Relaxed structures from a DFT study of a neutral Ga atom on Si's site in clean Si(001)-2×1, strained by +1.5% in its plane

They can include metastable forms and reference structures, such as a clean host or a free molecule. Learned potentials proposed many of the starting structures, and made any amorphous part.

A slab (GaH32Si223, net moment 1 μB), relaxed in r2SCAN+rVV10 with the first 64 atoms held:
256
Lattice="15.6054 0 0 0 15.6054 0 0 0 30" pbc="T T F"
H 1.144 1.951 6
H 2.758 1.951 6
H 5.045 1.951 6
H 6.659 1.951 6
H 8.946 1.951 6
H 10.56 1.951 6
H 12.848 1.951 6
H 14.462 1.951 6
H 1.144 5.852 6
H 2.758 5.852 6
H 5.045 5.852 6
H 6.659 5.852 6
H 8.946 5.852 6
H 10.56 5.852 6
H 12.848 5.852 6
H 14.462 5.852 6
H 1.144 9.753 6
H 2.758 9.753 6
H 5.045 9.753 6
H 6.659 9.753 6
H 8.946 9.753 6
H 10.56 9.753 6
H 12.848 9.753 6
H 14.462 9.753 6
H 1.144 13.655 6
H 2.758 13.655 6
H 5.045 13.655 6
H 6.659 13.655 6
H 8.946 13.655 6
H 10.56 13.655 6
H 12.848 13.655 6
H 14.462 13.655 6
Si 0 1.951 6.955
Si 3.901 1.951 6.955
Si 7.803 1.951 6.955
Si 11.704 1.951 6.955
Si 0 5.852 6.955
Si 3.901 5.852 6.955
Si 7.803 5.852 6.955
Si 11.704 5.852 6.955
Si 0 9.753 6.955
Si 3.901 9.753 6.955
Si 7.803 9.753 6.955
Si 11.704 9.753 6.955
Si 0 13.655 6.955
Si 3.901 13.655 6.955
Si 7.803 13.655 6.955
Si 11.704 13.655 6.955
Si 0 0 8.3
Si 3.901 0 8.3
Si 7.803 0 8.3
Si 11.704 0 8.3
Si 0 3.901 8.3
Si 3.901 3.901 8.3
Si 7.803 3.901 8.3
Si 11.704 3.901 8.3
Si 0 7.803 8.3
Si 3.901 7.803 8.3
Si 7.803 7.803 8.3
Si 11.704 7.803 8.3
Si 0 11.704 8.3
Si 3.901 11.704 8.3
Si 7.803 11.704 8.3
Si 11.704 11.704 8.3
Si 1.95 0.001 9.638
Si 5.852 0 9.646
Si 9.753 0 9.638
Si 13.654 0 9.646
Si 1.951 3.902 9.638
Si 5.852 3.901 9.646
Si 9.754 3.902 9.638
Si 13.655 3.901 9.646
Si 1.951 7.802 9.639
Si 5.852 7.802 9.646
Si 9.753 7.802 9.639
Si 13.654 7.802 9.646
Si 1.951 11.704 9.64
Si 5.852 11.704 9.647
Si 9.754 11.704 9.639
Si 13.654 11.704 9.647
Si 1.95 1.952 10.978
Si 5.853 1.951 10.992
Si 9.753 1.951 10.978
Si 13.654 1.951 10.992
Si 1.951 5.852 10.979
Si 5.853 5.851 10.993
Si 9.753 5.852 10.979
Si 13.654 5.851 10.993
Si 1.951 9.752 10.979
Si 5.853 9.753 10.993
Si 9.753 9.753 10.979
Si 13.654 9.753 10.993
Si 1.951 13.657 10.979
Si 5.853 13.655 10.993
Si 9.753 13.655 10.978
Si 13.654 13.655 10.993
Si 0.008 1.952 12.328
Si 3.893 1.952 12.327
Si 7.812 1.952 12.329
Si 11.695 1.952 12.329
Si 0.008 5.85 12.329
Si 3.894 5.851 12.329
Si 7.812 5.851 12.33
Si 11.695 5.852 12.33
Si 0.008 9.751 12.328
Si 3.894 9.752 12.329
Si 7.811 9.752 12.33
Si 11.695 9.752 12.33
Si 0.008 13.654 12.328
Si 3.894 13.658 12.329
Si 7.812 13.655 12.33
Si 11.694 13.656 12.33
Si 0.015 0.001 13.67
Si 3.896 0.005 13.673
Si 7.821 0.002 13.672
Si 11.694 0.002 13.674
Si 0.007 3.901 13.674
Si 3.887 3.9 13.673
Si 7.813 3.901 13.675
Si 11.687 3.901 13.674
Si 0.014 7.801 13.672
Si 3.894 7.801 13.674
Si 7.82 7.801 13.673
Si 11.694 7.802 13.675
Si 0.009 11.702 13.671
Si 3.883 11.705 13.668
Si 7.812 11.704 13.673
Si 11.687 11.703 13.672
Si 1.955 -0.001 15.038
Si 5.862 0.01 14.991
Si 9.758 0.005 15.047
Si 13.659 0.002 14.988
Si 1.947 3.897 15.041
Si 5.849 3.902 14.992
Si 9.75 3.902 15.048
Si 13.648 3.902 14.991
Si 1.954 7.798 15.041
Si 5.859 7.801 14.991
Si 9.757 7.801 15.047
Si 13.659 7.8 14.991
Si 1.946 11.7 15.042
Si 5.844 11.709 14.983
Si 9.749 11.702 15.045
Si 13.65 11.702 14.985
Si 5.865 1.958 16.333
Si 13.653 1.953 16.324
Si 5.857 5.85 16.326
Si 13.649 5.85 16.327
Si 5.848 9.758 16.313
Si 13.651 9.753 16.319
Si 5.85 13.662 16.314
Si 13.657 13.654 16.314
Si 1.952 1.946 16.396
Si 9.756 1.954 16.408
Si 1.95 5.847 16.396
Si 9.754 5.851 16.406
Si 1.947 9.747 16.398
Si 9.751 9.751 16.403
Si 1.95 13.653 16.391
Si 9.754 13.656 16.395
Si 3.945 1.944 17.699
Si 15.566 1.942 17.7
Si 7.775 1.969 17.729
Si 11.747 1.957 17.714
Si 3.941 5.848 17.699
Si 15.565 5.84 17.7
Si 7.765 5.851 17.715
Si 11.742 5.853 17.716
Si 3.941 9.748 17.698
Si 11.745 9.746 17.707
Si 15.559 9.744 17.702
Si 7.751 9.76 17.697
Si 15.566 13.649 17.696
Si 3.94 13.657 17.696
Si 7.758 13.666 17.695
Si 11.748 13.654 17.695
Si 7.73 0.004 19.05
Si 3.987 3.895 19.036
Si 15.576 3.888 19.046
Si 3.929 7.797 19.046
Si 7.711 7.811 19.038
Si 15.512 7.788 19.041
Si 3.978 11.704 19.032
Si 7.759 11.717 19.034
Si 11.783 11.704 19.038
Si 15.571 11.698 19.04
Si 3.939 15.601 19.048
Si 11.749 15.601 19.043
Si 15.526 15.595 19.041
Si 7.802 3.923 19.094
Si 11.783 3.908 19.067
Si 11.718 7.802 19.063
Si 9.773 11.758 20.245
Si 9.739 0.009 20.261
Si 1.989 3.889 20.257
Si 9.817 3.933 20.337
Si 1.909 7.798 20.256
Si 9.692 7.854 20.263
Si 1.981 11.699 20.257
Si 1.92 15.599 20.261
Si 5.877 3.89 20.508
Si 13.693 3.883 20.514
Si 5.817 7.792 20.509
Si 13.619 7.778 20.515
Si 5.871 11.71 20.495
Si 13.684 11.697 20.499
Si 5.829 15.6 20.512
Si 13.632 15.589 20.51
Si 9.746 9.811 21.521
Si 1.959 1.943 21.578
Si 9.766 1.947 21.566
Si 1.945 5.843 21.56
Si 1.942 9.748 21.572
Si 1.952 13.648 21.573
Si 9.762 13.679 21.585
Ga 9.758 5.962 21.719
Si 5.858 1.945 21.903
Si 13.661 1.93 21.904
Si 5.78 5.832 21.901
Si 13.7 5.823 21.918
Si 13.661 9.74 21.878
Si 5.819 9.754 21.876
Si 5.853 13.648 21.902
Si 13.657 13.637 21.902
Si 11.566 9.784 23.027
Si 0.128 1.83 23.116
Si 7.945 1.857 23.086
Si 3.788 2.043 23.12
Si 11.587 1.984 23.113
Si 3.737 5.733 23.114
Si 0.152 5.935 23.111
Si 0.113 9.642 23.112
Si 7.898 9.708 23.056
Si 3.766 9.853 23.114
Si 3.779 13.544 23.114
Si 11.592 13.492 23.126
Si 0.124 13.743 23.112
Si 7.927 13.761 23.116
Si 11.752 5.633 23.276
Si 7.724 5.84 23.257
Si 1.011 3.877 23.849
Si 10.896 7.664 23.835
Si 2.89 7.799 23.841
Si 0.999 11.691 23.843
Si 8.827 11.71 23.832
Si 10.706 15.543 23.841
Si 2.904 15.596 23.845
Si 8.766 3.908 23.896
Si 8.583 7.766 24.216
Si 8.479 0.008 24.525
Si 3.232 3.885 24.539
Si 0.669 7.793 24.522
Si 11.05 11.613 24.511
Si 3.225 11.698 24.532
Si 0.678 15.589 24.529
Si 11.031 3.801 24.574

A slab (GaH32Si223, net moment 1 μB), relaxed in r2SCAN+rVV10 with the first 64 atoms held:
256
Lattice="15.6054 0 0 0 15.6054 0 0 0 30" pbc="T T F"
H 1.144 1.951 6
H 2.758 1.951 6
H 5.045 1.951 6
H 6.659 1.951 6
H 8.946 1.951 6
H 10.56 1.951 6
H 12.848 1.951 6
H 14.462 1.951 6
H 1.144 5.852 6
H 2.758 5.852 6
H 5.045 5.852 6
H 6.659 5.852 6
H 8.946 5.852 6
H 10.56 5.852 6
H 12.848 5.852 6
H 14.462 5.852 6
H 1.144 9.753 6
H 2.758 9.753 6
H 5.045 9.753 6
H 6.659 9.753 6
H 8.946 9.753 6
H 10.56 9.753 6
H 12.848 9.753 6
H 14.462 9.753 6
H 1.144 13.655 6
H 2.758 13.655 6
H 5.045 13.655 6
H 6.659 13.655 6
H 8.946 13.655 6
H 10.56 13.655 6
H 12.848 13.655 6
H 14.462 13.655 6
Si 0 1.951 6.955
Si 3.901 1.951 6.955
Si 7.803 1.951 6.955
Si 11.704 1.951 6.955
Si 0 5.852 6.955
Si 3.901 5.852 6.955
Si 7.803 5.852 6.955
Si 11.704 5.852 6.955
Si 0 9.753 6.955
Si 3.901 9.753 6.955
Si 7.803 9.753 6.955
Si 11.704 9.753 6.955
Si 0 13.655 6.955
Si 3.901 13.655 6.955
Si 7.803 13.655 6.955
Si 11.704 13.655 6.955
Si 0 0 8.3
Si 3.901 0 8.3
Si 7.803 0 8.3
Si 11.704 0 8.3
Si 0 3.901 8.3
Si 3.901 3.901 8.3
Si 7.803 3.901 8.3
Si 11.704 3.901 8.3
Si 0 7.803 8.3
Si 3.901 7.803 8.3
Si 7.803 7.803 8.3
Si 11.704 7.803 8.3
Si 0 11.704 8.3
Si 3.901 11.704 8.3
Si 7.803 11.704 8.3
Si 11.704 11.704 8.3
Si 1.951 0 9.639
Si 5.852 0 9.646
Si 9.753 0 9.639
Si 13.655 0 9.643
Si 1.95 3.901 9.64
Si 5.852 3.902 9.647
Si 9.753 3.902 9.639
Si 13.654 3.901 9.646
Si 1.951 7.803 9.639
Si 5.852 7.803 9.647
Si 9.754 7.803 9.639
Si 13.655 7.803 9.646
Si 1.95 11.704 9.64
Si 5.852 11.704 9.647
Si 9.753 11.704 9.639
Si 13.654 11.704 9.646
Si 1.951 1.95 10.98
Si 13.654 1.948 10.989
Si 5.853 1.95 10.992
Si 9.753 1.95 10.979
Si 1.951 5.852 10.98
Si 5.852 5.852 10.994
Si 9.753 5.852 10.979
Si 13.654 5.852 10.992
Si 1.951 9.753 10.98
Si 5.852 9.753 10.994
Si 9.753 9.753 10.979
Si 13.654 9.753 10.992
Si 1.952 13.656 10.98
Si 5.853 13.655 10.992
Si 9.753 13.655 10.979
Si 13.654 13.657 10.989
Si 0.005 1.948 12.327
Si 11.697 1.949 12.326
Si 3.895 1.951 12.33
Si 7.811 1.95 12.33
Si 0.007 5.852 12.329
Si 3.894 5.853 12.331
Si 7.811 5.853 12.331
Si 11.696 5.852 12.328
Si 0.007 9.752 12.329
Si 3.894 9.753 12.331
Si 7.811 9.752 12.331
Si 11.696 9.754 12.328
Si 0.006 13.657 12.327
Si 3.895 13.655 12.33
Si 7.811 13.654 12.33
Si 11.697 13.657 12.326
Si 0.007 0 13.675
Si 3.89 0 13.675
Si 7.811 0 13.675
Si 11.686 0 13.672
Si 0.013 3.898 13.668
Si 3.895 3.901 13.675
Si 7.818 3.901 13.674
Si 11.698 3.898 13.669
Si 0.008 7.802 13.675
Si 3.888 7.803 13.675
Si 7.81 7.802 13.677
Si 11.687 7.803 13.672
Si 0.013 11.707 13.668
Si 3.895 11.705 13.675
Si 7.818 11.704 13.674
Si 11.698 11.708 13.668
Si 1.948 0 15.041
Si 5.851 0 14.997
Si 9.748 0 15.046
Si 13.645 0 14.992
Si 1.95 3.898 15.035
Si 5.858 3.906 14.995
Si 9.762 3.898 15.037
Si 13.659 3.902 14.989
Si 1.946 7.803 15.043
Si 5.847 7.803 14.997
Si 9.75 7.803 15.045
Si 13.647 7.803 14.99
Si 1.951 11.707 15.035
Si 5.859 11.699 14.995
Si 9.762 11.707 15.037
Si 13.659 11.703 14.988
Si 5.854 1.954 16.328
Si 13.653 1.953 16.324
Si 5.851 5.853 16.332
Si 13.655 5.852 16.324
Si 5.851 9.752 16.333
Si 13.655 9.754 16.324
Si 5.854 13.651 16.328
Si 13.653 13.653 16.323
Si 1.954 1.95 16.394
Si 9.75 1.953 16.4
Si 1.951 5.844 16.389
Si 9.754 5.843 16.392
Si 1.951 9.761 16.389
Si 9.754 9.762 16.391
Si 1.954 13.655 16.394
Si 9.75 13.653 16.4
Si 15.568 1.949 17.697
Si 3.942 1.954 17.707
Si 7.764 1.957 17.716
Si 11.739 1.955 17.707
Si 3.928 5.861 17.702
Si 7.775 5.862 17.701
Si 11.742 5.853 17.703
Si 15.568 5.855 17.7
Si 3.928 9.743 17.702
Si 7.775 9.744 17.701
Si 11.742 9.752 17.703
Si 15.568 9.751 17.7
Si 3.942 13.65 17.707
Si 7.764 13.649 17.715
Si 11.739 13.65 17.706
Si 15.569 13.657 17.697
Si 3.983 -0.001 19.044
Si 11.786 0 19.042
Si 15.578 0 19.043
Si 3.936 3.907 19.047
Si 15.532 3.9 19.034
Si 3.975 7.802 19.041
Si 7.776 7.803 19.041
Si 3.936 11.697 19.047
Si 15.532 11.706 19.034
Si 7.762 0 19.056
Si 7.71 3.916 19.055
Si 11.735 3.909 19.058
Si 11.795 7.803 19.051
Si 15.58 7.803 19.053
Si 7.71 11.69 19.055
Si 11.735 11.698 19.057
Si 9.786 7.804 20.242
Si 1.985 0 20.267
Si 9.786 0.001 20.263
Si 1.92 3.902 20.264
Si 9.713 3.904 20.279
Si 1.99 7.802 20.26
Si 1.92 11.702 20.264
Si 9.713 11.704 20.278
Si 5.873 0 20.522
Si 13.687 0 20.499
Si 5.813 3.893 20.529
Si 13.637 3.891 20.497
Ga 5.885 7.803 20.537
Si 13.692 7.803 20.498
Si 5.814 11.711 20.528
Si 13.637 11.714 20.497
Si 9.755 1.949 21.586
Si 1.945 1.952 21.577
Si 1.962 5.851 21.582
Si 9.73 5.878 21.592
Si 9.73 9.731 21.591
Si 1.962 9.753 21.582
Si 1.946 13.652 21.576
Si 9.754 13.658 21.587
Si 5.833 1.944 21.905
Si 13.667 1.944 21.893
Si 5.822 5.818 21.926
Si 13.704 5.845 21.878
Si 5.823 9.787 21.925
Si 13.703 9.761 21.878
Si 5.834 13.66 21.905
Si 13.666 13.66 21.894
Si 11.602 1.826 23.111
Si 3.763 1.854 23.129
Si 7.912 2.034 23.118
Si 0.12 2.051 23.118
Si 0.141 5.736 23.125
Si 7.87 5.708 23.133
Si 3.777 5.923 23.149
Si 11.636 5.864 23.075
Si 3.778 9.682 23.149
Si 11.636 9.742 23.075
Si 0.141 9.867 23.125
Si 7.871 9.894 23.132
Si 0.12 13.553 23.118
Si 7.912 13.566 23.12
Si 3.764 13.751 23.128
Si 11.6 13.78 23.11
Si 0.994 -0.001 23.848
Si 8.818 15.603 23.847
Si 2.866 3.893 23.884
Si 10.718 3.853 23.858
Si 0.997 7.802 23.852
Si 8.612 7.8 23.856
Si 2.868 11.712 23.883
Si 10.716 11.753 23.858
Si 10.91 7.803 24.177
Si 3.217 0 24.536
Si 11.047 0 24.55
Si 8.498 3.877 24.521
Si 3.217 7.803 24.519
Si 8.497 11.724 24.525
Si 0.635 3.886 24.559
Si 0.637 11.718 24.557

A slab (GaH32Si223, net moment 1 μB), relaxed in r2SCAN+rVV10 with the first 64 atoms held:
256
Lattice="15.6054 0 0 0 15.6054 0 0 0 30" pbc="T T F"
H 1.144 1.951 6
H 2.758 1.951 6
H 5.045 1.951 6
H 6.659 1.951 6
H 8.946 1.951 6
H 10.56 1.951 6
H 12.848 1.951 6
H 14.462 1.951 6
H 1.144 5.852 6
H 2.758 5.852 6
H 5.045 5.852 6
H 6.659 5.852 6
H 8.946 5.852 6
H 10.56 5.852 6
H 12.848 5.852 6
H 14.462 5.852 6
H 1.144 9.753 6
H 2.758 9.753 6
H 5.045 9.753 6
H 6.659 9.753 6
H 8.946 9.753 6
H 10.56 9.753 6
H 12.848 9.753 6
H 14.462 9.753 6
H 1.144 13.655 6
H 2.758 13.655 6
H 5.045 13.655 6
H 6.659 13.655 6
H 8.946 13.655 6
H 10.56 13.655 6
H 12.848 13.655 6
H 14.462 13.655 6
Si 0 1.951 6.955
Si 3.901 1.951 6.955
Si 7.803 1.951 6.955
Si 11.704 1.951 6.955
Si 0 5.852 6.955
Si 3.901 5.852 6.955
Si 7.803 5.852 6.955
Si 11.704 5.852 6.955
Si 0 9.753 6.955
Si 3.901 9.753 6.955
Si 7.803 9.753 6.955
Si 11.704 9.753 6.955
Si 0 13.655 6.955
Si 3.901 13.655 6.955
Si 7.803 13.655 6.955
Si 11.704 13.655 6.955
Si 0 0 8.3
Si 3.901 0 8.3
Si 7.803 0 8.3
Si 11.704 0 8.3
Si 0 3.901 8.3
Si 3.901 3.901 8.3
Si 7.803 3.901 8.3
Si 11.704 3.901 8.3
Si 0 7.803 8.3
Si 3.901 7.803 8.3
Si 7.803 7.803 8.3
Si 11.704 7.803 8.3
Si 0 11.704 8.3
Si 3.901 11.704 8.3
Si 7.803 11.704 8.3
Si 11.704 11.704 8.3
Si 1.951 0 9.639
Si 5.852 0 9.646
Si 9.753 0 9.64
Si 13.655 0 9.643
Si 1.951 3.901 9.639
Si 5.852 3.902 9.647
Si 9.754 3.901 9.64
Si 13.655 3.901 9.646
Si 1.95 7.803 9.639
Si 5.852 7.803 9.646
Si 9.753 7.803 9.64
Si 13.655 7.803 9.646
Si 1.951 11.704 9.639
Si 5.852 11.704 9.647
Si 9.754 11.704 9.639
Si 13.655 11.704 9.646
Si 13.655 1.948 10.989
Si 1.951 1.95 10.979
Si 5.851 1.95 10.993
Si 9.753 1.95 10.98
Si 1.951 5.852 10.979
Si 5.852 5.852 10.993
Si 9.753 5.852 10.98
Si 13.655 5.852 10.992
Si 1.951 9.753 10.979
Si 5.851 9.753 10.993
Si 9.753 9.754 10.981
Si 13.655 9.753 10.991
Si 1.951 13.655 10.979
Si 5.851 13.655 10.992
Si 9.752 13.654 10.981
Si 13.655 13.657 10.989
Si 0.007 1.949 12.326
Si 11.698 1.948 12.327
Si 3.893 1.951 12.33
Si 7.809 1.951 12.331
Si 0.008 5.852 12.329
Si 3.893 5.853 12.331
Si 7.81 5.852 12.331
Si 11.697 5.853 12.329
Si 0.009 9.753 12.328
Si 3.893 9.753 12.33
Si 7.809 9.753 12.331
Si 11.698 9.754 12.329
Si 0.007 13.656 12.326
Si 3.893 13.655 12.33
Si 7.808 13.653 12.331
Si 11.699 13.657 12.326
Si 0.018 0 13.673
Si 3.894 0 13.675
Si 7.817 0 13.674
Si 11.696 0 13.674
Si 0.006 3.898 13.669
Si 3.886 3.902 13.674
Si 7.809 3.901 13.675
Si 11.691 3.899 13.667
Si 0.017 7.803 13.672
Si 3.894 7.803 13.677
Si 7.816 7.803 13.675
Si 11.696 7.804 13.674
Si 0.007 11.707 13.669
Si 3.886 11.704 13.673
Si 7.807 11.703 13.676
Si 11.693 11.708 13.668
Si 1.956 0 15.046
Si 5.856 -0.001 14.994
Si 9.756 0 15.044
Si 13.662 -0.001 14.99
Si 1.942 3.899 15.037
Si 5.845 3.907 14.996
Si 9.753 3.9 15.035
Si 13.649 3.903 14.989
Si 1.954 7.803 15.045
Si 5.856 7.803 14.996
Si 9.758 7.804 15.043
Si 13.662 7.804 14.99
Si 1.943 11.707 15.037
Si 5.843 11.698 14.998
Si 9.754 11.707 15.032
Si 13.653 11.703 14.991
Si 5.852 1.953 16.324
Si 13.655 1.951 16.321
Si 5.851 5.855 16.333
Si 13.653 5.854 16.323
Si 5.851 9.749 16.336
Si 13.657 9.752 16.327
Si 5.852 13.653 16.326
Si 13.659 13.654 16.324
Si 1.954 1.953 16.4
Si 9.751 1.953 16.395
Si 1.948 5.844 16.391
Si 9.753 5.846 16.389
Si 1.95 9.761 16.393
Si 9.754 9.764 16.387
Si 1.956 13.653 16.4
Si 9.751 13.651 16.394
Si 3.943 1.955 17.712
Si 7.762 1.957 17.707
Si 11.742 1.952 17.699
Si 15.567 1.954 17.702
Si 3.925 5.864 17.702
Si 7.775 5.866 17.7
Si 11.74 5.859 17.701
Si 15.565 5.856 17.702
Si 3.925 9.741 17.707
Si 7.778 9.748 17.7
Si 11.74 9.752 17.699
Si 15.571 9.752 17.708
Si 3.943 13.648 17.714
Si 7.764 13.645 17.706
Si 11.742 13.651 17.697
Si 15.573 13.651 17.707
Si 15.526 0.003 19.043
Si 3.993 3.912 19.048
Si 7.767 3.912 19.046
Si 11.779 3.906 19.037
Si 15.568 3.905 19.048
Si 7.731 7.809 19.036
Si 11.783 11.702 19.041
Si 7.726 15.602 19.037
Si 11.731 15.602 19.035
Si 3.945 0.002 19.055
Si 3.92 7.796 19.054
Si 11.727 7.807 19.054
Si 15.513 7.799 19.058
Si 3.998 11.693 19.053
Si 7.767 11.696 19.055
Si 15.578 11.701 19.058
Si 1.984 3.904 20.259
Si 9.783 3.907 20.263
Si 1.91 7.805 20.264
Si 9.713 7.807 20.26
Si 1.997 11.697 20.27
Si 9.787 11.7 20.268
Si 1.922 15.598 20.27
Si 9.722 15.603 20.263
Si 5.886 3.904 20.526
Si 13.675 3.905 20.503
Ga 5.825 7.822 20.529
Si 13.612 7.813 20.501
Si 5.887 11.705 20.538
Si 13.679 11.704 20.506
Si 5.838 15.594 20.513
Si 13.619 15.598 20.49
Si 1.939 1.964 21.578
Si 9.759 1.953 21.568
Si 1.949 5.836 21.596
Si 9.744 5.856 21.582
Si 1.963 9.748 21.599
Si 9.741 9.754 21.591
Si 1.957 13.65 21.587
Si 9.759 13.653 21.577
Si 5.901 1.941 21.88
Si 13.623 1.94 21.875
Si 5.899 5.839 21.914
Si 13.617 5.864 21.886
Si 5.86 9.783 21.947
Si 13.636 9.757 21.902
Si 5.869 13.657 21.909
Si 13.643 13.657 21.891
Si 0.073 1.825 23.091
Si 7.952 1.852 23.125
Si 3.828 1.972 23.081
Si 11.577 2.05 23.112
Si 3.845 5.836 23.103
Si 11.567 5.75 23.12
Si 0.069 5.979 23.107
Si 0.104 9.673 23.11
Si 11.575 9.866 23.126
Si 3.794 13.542 23.131
Si 11.586 13.553 23.119
Si 0.107 13.749 23.1
Si 7.942 13.751 23.128
Si 7.932 5.938 23.154
Si 7.919 9.682 23.155
Si 3.801 9.908 23.155
Si 2.88 15.57 23.842
Si 10.708 15.603 23.847
Si 0.791 3.901 23.863
Si 8.835 3.901 23.875
Si 10.706 7.81 23.858
Si 2.906 7.861 23.85
Si 0.985 11.714 23.861
Si 8.836 11.71 23.885
Si 3.081 3.905 24.192
Si 8.486 -0.001 24.539
Si 11.066 3.893 24.544
Si 0.67 7.82 24.497
Si 8.486 7.811 24.535
Si 0.65 15.598 24.512
Si 3.201 11.727 24.574
Si 11.067 11.716 24.555
